First-principles data

When Sr2Cu15Ga2 (R-3m) is calculated with r2SCAN meta-GGA, the mean Bader basin volume (Sr) is 17.0 Å³, the mean Bader basin volume (Cu) is 14.0 Å³ and the mean Bader basin volume (Ga) is 14.8 Å³. We ran r2SCAN+U on MnAm2SbO7 (Imma) and found that its mean Bader basin volume (Mn) is 8.7 Å³, its mean Bader basin volume (Am) is 16.9 Å³, its mean Bader basin volume (Sb) is 9.2 Å³ and its mean Bader basin volume (O) is 12.8 Å³. When PdMo(NH3)4O4 (I4_1/amd) is calculated with r2SCAN+rVV10, the mean Bader basin volume (Pd) is 21.4 Å³, the mean Bader basin volume (Mo) is 11.8 Å³, the mean Bader basin volume (O) is 19.7 Å³, the mean Bader basin volume (N) is 15.2 Å³ and the mean Bader basin volume (H) is 3.0 Å³. When Cu2O(SO4) (Pnnm) is calculated with r2SCAN+U, the mean Bader basin volume (Cu) is 10.6 Å³, the mean Bader basin volume (S) is 3.5 Å³ and the mean Bader basin volume (O) is 14.2 Å³. We ran r2SCAN meta-GGA on Mg2AgGa2 (C2/m) and found that its mean Bader basin volume (Mg) is 7.1 Å³, its mean Bader basin volume (Ag) is 25.6 Å³ and its mean Bader basin volume (Ga) is 27.2 Å³. We ran r2SCAN meta-GGA on Sc2ZnAs (Amm2) and found that its mean Bader basin volume (Sc) is 12.4 Å³, its mean Bader basin volume (Zn) is 23.5 Å³ and its mean Bader basin volume (As) is 27.7 Å³. When CsNaSnF6 (Pbcn) is calculated with r2SCAN meta-GGA, the mean Bader basin volume (Cs) is 35.0 Å³, the mean Bader basin volume (Na) is 8.2 Å³, the mean Bader basin volume (Sn) is 9.3 Å³ and the mean Bader basin volume (F) is 16.8 Å³. When Pd3Sn2 (Ibam) is calculated with r2SCAN meta-GGA, the mean Bader basin volume (Pd) is 18.4 Å³ and the mean Bader basin volume (Sn) is 19.2 Å³.